Simulation summary

According to HSE06, self-trapped holes (a peroxide at charge +2) in amorphous Ga-Zn oxide (Ga:Zn = 1:5) (on atoms within a few Å of an O site at the VBM, initial O–Zn bond lengths 1.90, 1.98, 1.98 and 2.01 Å) (remark: a learned potential made the glass; not checked against measurements, and a related check on crystals missed; one site in one model) has an E_CBM - E(+2/0) of 1.72 eV and an E(+2/0) - E_VBM of 0.82 eV. According to HSE06, Ru on Mo's site in 3R-MoS2 in R3m (remark: less sure for a partly filled d or f shell; a lower state may be missing) has an E_CBM - E(0/-1) of 0.23 eV. According to HSE06, F-doped amorphous In-Ga-O (one F_O, In:Ga = 1:1) (oxygen site, original nearest neighbors: Ga 1.83 Å, In 2.09 Å, In 2.10 Å) (remark: a learned potential made the glass; not checked against measurements; one site in one model; one of its charges may have a lower form; the ion has left its site, so it's more like an interstitial near a neutral vacancy; includes a lasting rearrangement of the glass) has an E_CBM - E(+1/-1) of -0.85 eV. At the HSE06 level, Ge-site Ru (Ru_{Ge}) in α-quartz germanium dioxide in P3₁21 (remark: less sure for a partly filled d or f shell; the host's gap may be too narrow) shows an E_CBM - E(0/-1) of 0.81 eV. According to HSE06, oxygen vacancy in amorphous mixed Ga–Sn oxide, metal ratio Ga:Sn = 1:1 (average over 5 sites, each O site surrounded by 1 Ga + 2 Sn) (remark: a learned potential made the glass; not checked against measurements; the RPA puts such levels lower in energy; some of its traps are shallow in r2SCAN, and may ionise in a larger cell; at some sites another trap is over 1 eV lower) has an E_CBM - E(+2/0) of 0.22 eV, a CTL (+2/0) depth from the CBM, including any downhill hop at each charge of 0.13 eV and a (+2/0) level depth below E_C, both charge states fixed at one site of 0.45 eV. At the HSE06 level, interstitial molecular O₂ in amorphous indium zinc oxide (In:Zn = 1:1) (void-adjacent site average) (remark: a learned potential made the glass; not checked against measurements, and a related check on crystals missed) shows an E_CBM - E(0/-2) of 0.39 eV. According to r2SCAN, oxygen vacancy in amorphous mixed In–La oxide, metal ratio In:La = 5:1 (per-site values, averaged) (remark: a learned potential made the glass; not checked against measurements; the RPA puts such levels lower in energy; some of its traps are shallow in r2SCAN, and may ionise in a larger cell; at some sites another trap is over 1 eV lower) has an E_CBM - E(+2/0) of -0.56 eV, a CTL (+2/0) depth from the CBM, including any downhill hop at each charge of -0.65 eV and a (+2/0) level depth below E_C, both charge states fixed at one site of -0.43 eV. According to DD-PBE0, V_O in amorphous In-Ga-Zn-O (In:Ga:Zn = 3:1:2 at. ratio) (per-site values, averaged) (remark: a learned potential made the glass; not checked against measurements; leaves out sites that trap nothing, so probably too deep for the whole film; some of its traps are shallow in r2SCAN, and may ionise in a larger cell) has a CTL (+2/0) depth from the CBM, including any downhill hop at each charge of -0.17 eV.